Calculated properties

* 3R-MoS2 in R3m, Mo-site Be: HSE06 Be–S nearest-neighbour bond length for charge 0 2.04 angstrom, beryllium displacement from the lattice site in the 0 charge state 0.84 angstrom, Be–S nearest-neighbour bond length for charge -1 2.03 angstrom, beryllium displacement from the lattice site in the -1 charge state 0.82 angstrom, Be–S nearest-neighbour bond length for charge -2 2.04 angstrom, beryllium displacement from the lattice site in the -2 charge state 0.81 angstrom